First-principles data

r²SCAN predicts that Ga₂Al₃As₃Sb₂ in I4̄m2 has a volume of 25.4 Å³ per atom.
r²SCAN gives the YScPd₂Ga₂ (112̄0) surface in P3̄m1 (4.4 Å film) a DOS within ~0.2 eV of E_F of 0.636 states/eV per atom.
TM predicts that a Lu-on-Nb substitution (Lu_Nb) in Nb₃Ir in Pm3̄n (1 in 24) has a DOS within ~0.4 eV of E_F of 0.717 states/eV per atom.
r²SCAN predicts that a Ga-on-B substitution (Ga_B) (site 5 of 5) in MgB₇ in Imma (1 in 56) has a cell length a of 6.019 Å, a cell parameter along the b axis of 10.53 Å, a cell parameter along the c axis of 8.138 Å, an average distance from the dopant site to its 6 nearest neighbors of 2.048 Å and a relative variation of the volume per atom of 2.423 %.
HSE12s predicts that a Ge-on-O substitution (Ge_O) (site 8 of 8) in SiO₂ in C2/m (1 in 24) has a calculated maximum gap around the Fermi energy of 3.243 eV and a calculated HOMO-LUMO energy gap ΔE_HL of 3.243 eV. As measured, undoped SiO2 (hexagonal, P3121) has a band gap of 8.9 eV (direct).
HSE predicts that a neutral O vacancy (V_O) (site 2 of 4) in Ba₂MnAs₂O₈ in P1̄ (26-atom cell, from the pure elements) has a defect formation energy of 2.46 eV.
optPBE-vdW gives Co₂Pd in P6̄2m a DOS within ~0.2 eV of E_F of 0.884 states/eV per atom, a spin polarisation in the vicinity of the Fermi level of -71.13 % and a maximum local spin moment of 1.762 Bohr magnetons.
GW (G₀W₀@r2SCAN) predicts that Be substituting for B (6-fold site) in alpha-B in R-3m (1 in 48) has a calculated maximum gap around the Fermi energy of 1.172 eV and a calculated HOMO-LUMO energy gap ΔE_HL of 0.361 eV. In the lab, undoped B (phase not stated) shows a band gap of 1.56 eV (indirect, extrapolated to 0 K, optical absorption).
WC gives TiPdNiSn in F4̄3m (remark: doubtful: it includes the strain energy of another functional's geometry) an E_f of -0.50 eV per atom.
HSE gives a (100) film of Sc₂Ni₆Si (about 8 Å thick (on the ordered crystal's own axes), with Pt for the outermost Ni) a DOS within ~0.2 eV of E_F of 0.395 states/eV per atom.
HSE12s gives a Zr-on-Co substitution (Zr_Co) in fct CoPt (1 in 16) a DOS within ~0.4 eV of E_F of 0.297 states/eV per atom, a spin polarisation in the vicinity of the Fermi level of -25.19 %, a net spin magnetisation per cell of 38.75 Bohr magnetons and a maximum local spin moment of 2.599 Bohr magnetons.
r2SCAN+D4 predicts that Na₂HOBr in P2₁/m has a calculated maximum gap around the Fermi energy of 4.339 eV and a calculated HOMO-LUMO energy gap ΔE_HL of 4.339 eV.